| crystal | method | result |
|---|---|---|
| Al_ad on free-standing ML GaS | dielectric-dependent range-separated hybrid r²SCAN | preferred charge state when the Fermi level lies at the middle of the band gap 1 e; maximum stable defect charge q_max 1 e; lowest stable charge state -1 e |
| an adatom of Se on free-standing monolayer h-BN | rev-vdW-DF2 | preferred charge state when the Fermi level lies at the middle of the band gap 0.00 e |
| pair of adjacent S vacancies in the same atomic plane of a freestanding 2H-MoS2 monolayer | r²SCAN+rVV10 | preferred charge state when the Fermi level lies at the middle of the band gap 0.00 e |
| Pd on Mo's site in free-standing monolayer 2H-MoSe2 | HSE06 | preferred charge state when the Fermi level lies at the middle of the band gap 0.00 e; maximum stable defect charge q_max 1 e; lowest stable charge state -1 e |